Calculated properties

transition-state theory on HSE06-D3(BJ)//r2SCAN+rVV10 gives the reaction O-H* + Ir(MeCp)(chd) → O-Ir(MeCp)(chd·H)* (Ir(MeCp)(chd) = (1,3-cyclohexadiene)(methylcyclopentadienyl)iridium) on non-crystalline SiO₂ with 4.1 surface OH groups per square nanometer (1.45 nm² slab cell, gas phase at 10 Pa) (remark: r2SCAN+rVV10 missed its lab check on sticking probabilities; one patch of a glass that a learned potential made; the saddle may be that of another motion; the slab has a lower form; with estimated vibrations) a log10 of the rate constant from the adsorbed state in s⁻¹ at 250 °C of 2.6. transition-state theory on ωB97M-V//r2SCAN+rVV10 (no better than guessing on published processes) predicts that the initial uptake of tricarbonyl(2,3-dimethylbutadiene)ruthenium with no inhibitor on Si(100)-(2×1), with one NH2 and one H on each dimer, and every NH2 on the same side of the row versus methylated amorphous SiO2 (a model of SiOCH), with 2.8 Si-CH3 and 1.4 OH per nm² (at 10 Pa precursor) (remark: r2SCAN+rVV10 missed its lab check on sticking probabilities; first steps on ideal surfaces, not a film's selectivity; one patch of a glass that a learned potential made; the slab may have a lower form; this approach missed its lab check on selectivity; uptake on SiOCH may be too low) has a log10 of the uptake rate on nitrided Si over that on SiOCH at 150 °C of -4.0. optB88-vdW//r2SCAN+rVV10 gives the reaction [C2H5O]* + Hf(NMe2)4 → NMe2* + [C2H5O]Hf(NMe2)3 (Hf(NMe2)4 = tetrakis(dimethylamido)hafnium) at a full inhibitor layer of ethanol (bound by EtOH + OH* → C2H5O* + H2O; 5.7 per nm²), less one molecule per cell, on wurtzite CoO(0001) with 5.7 bridging OH per nm² (a model of native cobalt oxide) (1.40 nm² supercell) (remark: not checked against measurements; other bonds change too; this method nearly closes the oxide's gap) a ΔEr for non-interacting reactants going to non-interacting products of 0.10 eV. transition-state theory on optB88-vdW//r2SCAN+rVV10 predicts that the reaction C6H11O* + H* → C6H12O at a full inhibitor layer of 3-hexyne (bound by hexyne + H* → C6H11*; 2.7 per nm²) on OH-terminated a-WO₃ (4.1 OH/nm²) as a model for tungsten native oxide (1.46 nm² supercell) (remark: r2SCAN+rVV10 missed its lab check on layers' densities and losses; one patch of a glass that a learned potential made; the loss may only thin the layer) has a log10 of the site-normalised net rate (s⁻¹) at 150 °C, parallel reactions not considered of -7.0, a log10 of the site-normalised net rate (s⁻¹) at 250 °C, parallel reactions not considered of -3.2, a log10 of the site-normalised net rate (s⁻¹) at 350 °C, parallel reactions not considered of -0.7 and a log10 of the site-normalised net rate (s⁻¹) at 450 °C, parallel reactions not considered of 1.2. transition-state theory on rev-vdW-DF2//r2SCAN+rVV10 gives the reaction HfCp(OMe)3 → Hf(OMe)3* + C5H5* (HfCp(OMe)3 = (cyclopentadienyl)trimethoxohafnium) at a full inhibitor layer of butanethiol (bound by BuSH → C4H9S* + ½ H2; 6.1 per nm²) on clean Cu(111) (1.48 nm² slab cell, gas phase at 10 Pa) (remark: not checked against measurements; a structure isn't fully relaxed; a surface atom is drawn up, over an unknown barrier; from a constrained structure, not a true saddle; its electronic state is in doubt; with estimated vibrations) a log10 of the rate constant from the adsorbed state in s⁻¹ at 250 °C of -28.5. optB88-vdW//r2SCAN+rVV10 gives the reaction [C5H4N]* + MoO2Cl2 → Cl* + [C5H4N]MoO2Cl* at a full inhibitor layer of pyridine (bound by pyridine → C5H4N* + ½ H2; 4.2 per nm²) on clean Pt(111) (1.67 nm² supercell) (remark: not checked against measurements) a ΔE, separated reactants → adsorbed products of 0.42 eV. ωB97M-V//r2SCAN+rVV10 predicts that the reaction O-H* + Hf(OiPr)4 → O-Hf(OiPr)3* + iPrOH (Hf(OiPr)4 = tetraisopropoxohafnium) at a full inhibitor layer of bis(dimethylamino)dimethylsilane (bound by SiMe2(NMe2)2 + H* → SiC4H12N* + C2H7N; 1.7 per nm²), less one molecule per cell, on amorphous HfO2 with 6.7 OH per nm² (1.19 nm² cell) (remark: not checked against measurements; one patch of a glass that a learned potential made) has a TS energy relative to separated reactants of -1.54 eV, a shift of the transition-state energy by the inhibitor, inhibited less uninhibited surface, each at its best site of 1.20 eV, a ΔE, separated reactants → adsorbed products of -2.34 eV and a ΔEr for non-interacting reactants going to non-interacting products of -1.44 eV. r2SCAN+rVV10 gives bis(ethylcyclopentadienyl)ruthenium adsorbed on bare NiSi(010), in the setting Pnma, whose b is the shortest axis (1.13 nm² cell) (remark: crowded by its periodic images; the adsorbed molecule has a nearly broken bond; the slab has a lower form) a minimum Ru(molecule)–Si(surface) distance of 2.36 Å, a minimum C(molecule)–Si(surface) distance of 1.89 Å, a minimum C(molecule)–Ni(surface) distance of 2.11 Å, an adsorption-induced elongation of the molecule's longest-stretched Ru-C bond of 97 % and a sum of the Bader net atomic charges over the adsorbed molecule of -1.12 e. transition-state theory on rev-vdW-DF2//r2SCAN+rVV10 gives the reaction Hf(NMe2)4 → HfC6H18N3* + C2H6N* (Hf(NMe2)4 = tetrakis(dimethylamido)hafnium) at a full inhibitor layer of aniline (bound by aniline → C6H6N* + ½ H2; 3.9 per nm²), less one molecule per cell, on O-precovered Mo(110) (θ = 0.5 ML, threefold hollows, 2×1 structure) (1.82 nm² slab cell, gas phase at 10 Pa) (remark: not checked against measurements; from a constrained structure, not a true saddle; the inhibitors move aside, over an unknown barrier; the product can fall back, so it assumes a further step that takes 1 s; the top may be a constrained point on the way into the layer; with estimated vibrations) a log10 of the site-normalised net rate (s⁻¹) at 150 °C, parallel reactions not considered of -25.6, a log10 of the site-normalised net rate (s⁻¹) at 250 °C, parallel reactions not considered of -24.6 and a log10 of the site-normalised net rate (s⁻¹) at 350 °C, parallel reactions not considered of -24.0. HSE06-D3(BJ)//r2SCAN+rVV10 gives H2 adsorbed on amorphous InGaZnO₄ surface of 6.9 OH/nm² carrying the O-MoOCl₃* product of the MoOCl₄ step O-H* + MoOCl₄ → O-MoOCl₃* + HCl (1.16 nm² supercell) (remark: not checked against measurements; one patch of a glass that a learned potential made; the precursor's own reaction is doubtful; the reference surface relaxed to a lower form; the slab has a lower form) a molecular adsorption energy (negative if bound) of -0.14 eV. rev-vdW-DF2//r2SCAN+rVV10 gives the reaction O-H* + HfCl4 → O-HfCl3* + HCl at a full inhibitor layer of ethanol (bound by EtOH + OH* → C2H5O* + H2O; 3.4 per nm²) on amorphous MoO3 with 4.1 OH per nm² (a model of molybdenum's native oxide) (1.46 nm² cell) (remark: not checked against measurements; a structure isn't fully relaxed; one patch of a glass that a learned potential made; the separated products may be too high) a ΔEr for non-interacting reactants going to non-interacting products of 0.05 eV. transition-state theory on r2SCAN+rVV10 predicts that the reaction Hf(NMe2)4 → C8H23HfN4* + H* (by C-H scission, on the surface's metal atoms; Hf(NMe2)4 = tetrakis(dimethylamido)hafnium) at a full inhibitor layer of butanethiol (bound by BuSH → C4H9S* + ½ H2; 5.3 per nm²) on O-precovered W(110) (θ = 0.5 ML, threefold hollows, 2×1 structure) (1.70 nm² slab cell, gas phase at 10 Pa) (remark: not checked against measurements; from a constrained structure, not a true saddle; with estimated vibrations) has an Arrhenius activation energy referenced to the adsorbed state at 250 °C of 3.84 eV, a base-10 logarithm of the Arrhenius A factor for reaction from the adsorbed precursor state in s⁻¹ at 250 °C of 8.1, a log10 of the rate constant from the adsorbed state in s⁻¹ at 250 °C of -28.8 and a log10 of the reactive sticking coefficient at 250 °C of -42.8.